Within MACE-MPA-0 (machine-learned potential), hexagonal La$_{2}$Ni$_{2}$I (P-6m2) (-1.5% (11-20) biaxial strain) is found to have an energy relative to the unstrained cell of 1.874 meV/atom and a mean in-plane stress, positive in tension of -0.754 GPa.
monoclinic ordered Sn$_{0.5}$Ge$_{0.25}$Si$_{0.25}$ (Pm) was studied in PBE, where its formation energy equals 0.11 eV per atom.